Simulation summary

Q: What does PET-OMat-S (machine-learned potential) give for MoW3Si4Ge4 in Immm, No. 71?
A: The bulk modulus B0 is 185 GPa.